Simulation summary

interstitial H near the interface of SiO2 on GaN(1-100), 3.5 Å into the amorphous SiO2 from interface 2, bonded to 1 O at charge +1, bonded to 1 Si at charge -1
functional: r²SCAN
remark: one site in one model; its depth differs with its charge; the same calculation in HSE06 missed its lab check
transition level above valence band of GaN (+1/-1): 2.35 eV